{"compound": "Li₃VO₄", "space_group": "Pmn2₁, orthorhombic", "system": "gap: G0W0", "method": "the Bethe-Salpeter equation (on r2SCAN's bands, from G0W0's gap)", "calculated photon energy of the first bright exciton (counted from G0W0's gap) [eV]": 4.56}